O vacancy near the amorphous SiO2/β-Ga2O3(-201) interface, 3.0 Å into the β-Ga2O3 from interface 2, at a site bonded to 4 Ga; HISS (remark: one site in one model; the same calculation in HSE06 missed its lab check); Hubbard U of the defect level, U_eff, with q = 0 as the middle charge state: 1.84 eV
interstitial H near the interface of pseudomorphic In0.5Ga0.5As on InP(001), 1.1 Å into the InP from interface 1, bonded to 1 P at charge +1, bonded to 2 In at charge -1; DFT-r2SCAN (remark: one site in one model; its depth differs with its charge; the same calculation in HSE06 missed its lab check); Hubbard U of the defect level, U_eff, with q = 0 as the middle charge state: -0.56 eV